| crystal | system | method | remark | result |
|---|---|---|---|---|
| indium gallium oxide (amorphous, 1 In per 1 Ga) | In atom (bonded to 6 O; 2.29 Å from the defect) at an O vacancy holding one H (charge -1; as H on metal; the missing O was bonded to 1 In and 2 Ga; nearest metals Ga at 2.0 Å, Ga at 2.2 Å, In at 2.3 Å, In at 2.8 Å and In at 3.5 Å) | r²SCAN | such values missed their lab check, which had only other elements; a learned potential made the glass; metals trap two of the electrons, and in HSE06 such forms are almost never as stable as charge +1; includes a lasting rearrangement of the glass | ¹¹⁵In quadrupolar coupling constant C_Q -225 MHz; EFG tensor asymmetry 0.65 |
| indium zinc oxide (amorphous, 1 In per 1 Zn) | In atom (bonded to 5 O; to 6 O without the defect; 2.46 Å from the defect) at an O vacancy (charge 0; the missing O was bonded to 4 In; nearest metals In at 1.4 Å, In at 2.0 Å, In at 2.4 Å, In at 2.5 Å and Zn at 3.3 Å) | HSE06 on r2SCAN geometries | such values missed their lab check, which had only other elements; a learned potential made the glass | ¹¹⁵In quadrupolar coupling constant C_Q 303 MHz |
| indium zinc oxide (amorphous, 2 In per 1 Zn) | In atom (bonded to 6 O; 3.80 Å from the defect) (the higher in coupling of 2 such) at an O vacancy holding one H (charge +1; as H on metal; the missing O was bonded to 3 In; nearest metals In at 2.0 Å, In at 2.3 Å, In at 3.4 Å, In at 3.6 Å and In at 3.8 Å) | HSE06 on r2SCAN geometries | such values missed their lab check, which had only other elements; a learned potential made the glass | ¹¹⁵In quadrupolar coupling constant C_Q -125 MHz |
| amorphous In-Ga-Zn-O (In:Ga:Zn = 1:3:2) | In atom (bonded to 6 O; 3.52 Å from the defect) at interstitial H (charge +1; as a hydroxyl; nearest metals Ga at 2.5 Å, Ga at 2.5 Å, Ga at 3.3 Å, Zn at 3.4 Å and Ga at 3.5 Å) | HSE06 on r2SCAN geometries | such values missed their lab check, which had only other elements; a learned potential made the glass | ¹¹⁵In quadrupolar coupling constant C_Q 395 MHz |
| amorphous In-Ga oxide (In:Ga = 2:1) | In atom (bonded to 6 O; 3.46 Å from the defect) at interstitial H (charge +1; as a hydroxyl; nearest metals Ga at 2.6 Å, In at 2.7 Å, In at 2.8 Å, In at 2.8 Å and Ga at 3.1 Å) | LAK on r2SCAN geometries | such values missed their lab check, which had only other elements; a learned potential made the glass | ¹¹⁵In quadrupolar coupling constant C_Q 300 MHz |
| amorphous In-Ga-Zn-O (In:Ga:Zn = 1:1:2) | In atom (bonded to 4 O; to 5 O without the defect; 3.94 Å from the defect) at interstitial H (charge -1; as H on metal; nearest metals Ga at 1.6 Å, In at 2.2 Å, Zn at 2.6 Å, Zn at 2.7 Å and Ga at 3.6 Å) | r²SCAN | such values missed their lab check, which had only other elements; a learned potential made the glass; usually not the lowest form at this charge; includes a lasting rearrangement of the glass | ¹¹⁵In quadrupolar coupling constant C_Q -289 MHz; EFG tensor asymmetry 0.32 |
| amorphous In-Ga-Zn oxide (In:Ga:Zn = 2:3:1) | In atom (bonded to 6 O; 3.44 Å from the defect) at interstitial H (charge +1; as a hydroxyl; nearest metals Ga at 2.4 Å, Ga at 2.5 Å, Ga at 2.9 Å, Ga at 2.9 Å and In at 3.4 Å) | r²SCAN | such values missed their lab check, which had only other elements; a learned potential made the glass | ¹¹⁵In quadrupolar coupling constant C_Q 234 MHz; EFG tensor asymmetry 0.66 |
| indium zinc oxide (amorphous, 5 In per 1 Zn) | In atom (with a share of the trapped electrons; neighbours O at 2.11, 2.14, 2.19 and 2.27 Å; nearest metal In at 2.87 Å; 4.05 Å from the defect) at interstitial H (charge -1; as a hydroxyl; nearest metals Zn at 2.5 Å, Zn at 2.6 Å, In at 2.7 Å, In at 2.7 Å and In at 2.8 Å) | r²SCAN | such values missed their lab check, which had only other elements; a learned potential made the glass; it may ionize in a larger cell; metals trap two of the electrons, and in HSE06 such forms are almost never as stable as charge +1 | ¹¹⁵In quadrupolar coupling constant C_Q 194 MHz; EFG tensor asymmetry 0.28 |
| amorphous In-Ga-Zn-O (In:Ga:Zn = 3:2:1) | In atom (neighbours O at 2.14, 2.14, 2.15, 2.18 and 2.22 Å; nearest metal Ga at 3.03 Å; 2.02 Å from the defect) at an O vacancy (charge +2; the missing O was bonded to 3 In; nearest metals In at 2.0 Å, In at 2.3 Å, In at 2.4 Å, Ga at 3.1 Å and Ga at 3.4 Å) | r²SCAN | such values missed their lab check, which had only other elements; a learned potential made the glass | ¹¹⁵In quadrupolar coupling constant C_Q 231 MHz; EFG tensor asymmetry 0.50 |
| amorphous In-Ga-Zn-O (In:Ga:Zn = 1:3:6) | In atom (bonded to 6 O; 3.40 Å from the defect) at interstitial H (charge -1; as a hydroxyl; nearest metals Ga at 2.5 Å, Zn at 2.7 Å, Ga at 2.8 Å, Zn at 2.9 Å and In at 2.9 Å) | HSE06 on r2SCAN geometries | such values missed their lab check, which had only other elements; a learned potential made the glass; metals trap two of the electrons, and in HSE06 such forms are almost never as stable as charge +1; includes a lasting rearrangement of the glass; the sign means little, as η is near 1 | ¹¹⁵In quadrupolar coupling constant C_Q 92 MHz |
| amorphous In-Ga-Zn-O (In:Ga:Zn = 5:1:3) | In atom (bonded to 6 O at 2.09 to 2.35 Å), sample 6, generated by quenching, no defect introduced | r²SCAN | such values missed their lab check, which had only other elements; a learned potential made the glass | ¹¹⁵In quadrupolar coupling constant C_Q -241 MHz; EFG tensor asymmetry 0.67 |
| amorphous In-Ga-Zn-O (In:Ga:Zn = 3:1:1) | In atom (bonded to 6 O at 2.06 to 2.46 Å), sample 6, generated by quenching, no defect introduced | HSE06 on r2SCAN geometries | such values missed their lab check, which had only other elements; a learned potential made the glass | ¹¹⁵In quadrupolar coupling constant C_Q -266 MHz |
| indium gallium oxide (amorphous, 1 In per 2 Ga) | In atom (bonded to 5 O at 2.05 to 2.19 Å), sample 4, generated by quenching, no defect introduced | r²SCAN | such values missed their lab check, which had only other elements; a learned potential made the glass | ¹¹⁵In quadrupolar coupling constant C_Q 168 MHz; EFG tensor asymmetry 0.33 |
| amorphous In-Ga-Zn-O (In:Ga:Zn = 4:1:1) | In atom (bonded to 6 O; 3.28 Å from the defect) at interstitial H (charge -1; as a hydroxyl; nearest metals In at 2.6 Å, In at 2.7 Å, In at 2.8 Å, Zn at 3.2 Å and In at 3.2 Å) | r²SCAN | such values missed their lab check, which had only other elements; a learned potential made the glass; it may ionize in a larger cell; metals trap two of the electrons, and in HSE06 such forms are almost never as stable as charge +1 | ¹¹⁵In quadrupolar coupling constant C_Q 136 MHz; EFG tensor asymmetry 0.67 |
| indium zinc oxide (amorphous, 1 In per 2 Zn) | In atom (bonded to 5 O; 3.38 Å from the defect) at an O vacancy with one H 2.5 Å away (charge -1; as H on metal; the missing O was bonded to 1 In and 3 Zn; the metals nearest to the vacant site are In at 1.6 Å, Zn at 1.8 Å, Zn at 1.8 Å, Zn at 2.1 Å and In at 3.4 Å) | r²SCAN | such values missed their lab check, which had only other elements; a learned potential made the glass; it may ionize in a larger cell; metals trap two of the electrons, and in HSE06 such forms are almost never as stable as charge +1 | ¹¹⁵In quadrupolar coupling constant C_Q -265 MHz; EFG tensor asymmetry 0.68 |
| a-In2O3 | In atom (bonded to 6 O; 3.68 Å from the defect) at interstitial H (charge +1; as a hydroxyl; nearest metals In at 2.4 Å, In at 2.7 Å, In at 2.7 Å, In at 2.8 Å and In at 2.8 Å) | LAK on r2SCAN geometries | such values missed their lab check, which had only other elements; a learned potential made the glass | ¹¹⁵In quadrupolar coupling constant C_Q 151 MHz |
| indium gallium oxide (amorphous, 3 In per 1 Ga) | In atom (bonded to 6 O; 3.41 Å from the defect) at interstitial H (charge -1; as a hydroxyl; nearest metals In at 2.6 Å, In at 2.6 Å, In at 2.7 Å, In at 2.7 Å and In at 3.1 Å) | r²SCAN | such values missed their lab check, which had only other elements; a learned potential made the glass; metals trap two of the electrons, and in HSE06 such forms are almost never as stable as charge +1; includes a lasting rearrangement of the glass | ¹¹⁵In quadrupolar coupling constant C_Q 161 MHz; EFG tensor asymmetry 0.78 |
| amorphous In-Ga-Zn-O (In:Ga:Zn = 3:1:2) | In atom (bonded to 6 O; 3.99 Å from the defect) at interstitial H (charge -1; as H on metal; nearest metals Zn at 1.6 Å, Zn at 1.8 Å, Zn at 3.0 Å, Zn at 3.6 Å and Ga at 3.7 Å) | r²SCAN | such values missed their lab check, which had only other elements; a learned potential made the glass; usually not the lowest form at this charge; includes a lasting rearrangement of the glass | ¹¹⁵In quadrupolar coupling constant C_Q -315 MHz; EFG tensor asymmetry 0.30 |
| amorphous In-Ga-Zn oxide (In:Ga:Zn = 1:4:1) | In atom (bonded to 6 O at 2.12 to 2.42 Å), defect-free, quenched sample 3 | r²SCAN | such values missed their lab check, which had only other elements; a learned potential made the glass | ¹¹⁵In quadrupolar coupling constant C_Q -105 MHz; EFG tensor asymmetry 0.66 |
| amorphous In-Ga-Zn-O (In:Ga:Zn = 5:1:6) | In atom (bonded to 6 O at 2.14 to 2.35 Å), sample 6, generated by quenching, no defect introduced | HSE06 on r2SCAN geometries | such values missed their lab check, which had only other elements; a learned potential made the glass | ¹¹⁵In quadrupolar coupling constant C_Q 84 MHz |
| indium zinc oxide (amorphous, 1 In per 3 Zn) | In atom (bonded to 6 O; 3.13 Å from the defect) at an O vacancy holding one H (charge -1; as H on metal; the missing O was bonded to 1 In and 3 Zn; nearest metals In at 1.5 Å, Zn at 1.8 Å, Zn at 1.9 Å, Zn at 2.2 Å and In at 3.3 Å) | LAK on r2SCAN geometries | such values missed their lab check, which had only other elements; a learned potential made the glass; it may ionize in a larger cell; metals trap two of the electrons, and in HSE06 such forms are almost never as stable as charge +1 | ¹¹⁵In quadrupolar coupling constant C_Q 149 MHz |
| amorphous In-Ga-Zn-O (In:Ga:Zn = 2:1:1) | In atom (bonded to 5 O; to 6 O without the defect; 3.80 Å from the defect) at interstitial H (charge -1; as a hydroxyl; nearest metals In at 2.4 Å, Ga at 2.5 Å, In at 2.8 Å, In at 2.8 Å and In at 3.2 Å) | HSE06 on r2SCAN geometries | such values missed their lab check, which had only other elements; a learned potential made the glass; it may ionize in a larger cell; metals trap two of the electrons, and in HSE06 such forms are almost never as stable as charge +1; includes a lasting rearrangement of the glass | ¹¹⁵In quadrupolar coupling constant C_Q 244 MHz |